DFT results

Within optPBE-vdW, SnCu$_2$MgSe$_4$ (space group P$\bar{4}$2m, No. 111) (remark: doubtful: the average over energy may be far from the value at the Fermi level itself, and can even change the other way) is found to have a DOS near E$_F$ (about ±0.4 eV) of 0.231 states/eV per atom.

Within r2SCAN+rVV10, a neutral Ta vacancy (next to 4 Ta and 12 V) in TiTa3V8 (space group P3m1) (36-atom cell) is found to have a DOS near E$_F$ (about ±0.4 eV) of 1.192 states/eV per atom.

Within r²SCAN, a neutral Ga-on-Sb antisite in zinc-blende GaSb (space group F-43m) (32-atom cell, Sb-rich) is found to have a formation enthalpy of 1.9 eV.

A (11$\bar{2}$0) slab of HgCaBr$_2$ (space group R$\bar{3}$m, No. 166) (t$_{film}$ = 18.7 Å) was studied in HSE12s+SOC (remark: doubtful: the result may owe much to the strain of another method's geometry), where its theoretical energy gap equals 1.7 eV.